DFT results

## strontium aluminum niobate (I4/m, no. 87), +2.4% strain applied along the [110] axis
HSE06 results
calculated smallest direct gap: 4.461 eV

## RbK2I3 (P-3m1, no. 164)
WC+SOC results
calculated smallest direct gap: 3.412 eV

## MgPbHg2S4 (I-42m, no. 121)
HSE06 results
calculated smallest direct gap: 2.388 eV

## NaCl-type strontium monoxide
HSE12s results
calculated smallest direct gap: 5.114 eV
experimental value: smallest direct gap 5.79 eV (NaCl type, single crystal, 2 K, direct gap at X point)

## zinc fluorotitanate (C2/m, no. 12)
HSE06 results
calculated smallest direct gap: 6.679 eV

## MgSc2HfN4 (P2/m, no. 10), +1% strain applied along the [100] axis
HISS+SOC results
calculated smallest direct gap: 1.223 eV
energy relative to the unstrained cell: 1.473 meV/atom
uniaxial stress, positive in tension: 4.214 GPa

## PbMg2H6 (P4/mmm, no. 123)
PBE0 results
calculated smallest direct gap: 4.415 eV

## TaMnIrAl (F-43m, no. 216), -0.75% strain applied along the [111] axis
r2SCAN results
calculated smallest direct gap: 0.665 eV

## Sc2AlN3 (C2/m), on the lattice of Sc2GaN3
evGW@r2SCAN results
calculated smallest direct gap: 2.821 eV

## BaPb3O4 (I4mm)
MN15 results
calculated smallest direct gap: 4.551 eV

## Na2CdI4 (Cmmm, no. 65)
r2SCANh results
calculated smallest direct gap: 3.579 eV

## HgCd3S3Se (R3m)
HSE06 results
calculated smallest direct gap: 1.177 eV

## titanium disulphide (R3m, no. 160), in the TiSe2 lattice
HSE06+D3(BJ) results
calculated smallest direct gap: 1.609 eV

## wurtzite GaN (P63mc)
HSE06 results
calculated smallest direct gap: 3.205 eV
experimental value: band gap 3.39 eV (wurtzite, 298 K)

## GaAl2As3 (C222_1, no. 20)
evGW0@r2SCAN results
calculated smallest direct gap: 1.887 eV

## CaBiO3 (R3, no. 146), P = 5 GPa
HSE06 results
calculated smallest direct gap: 3.445 eV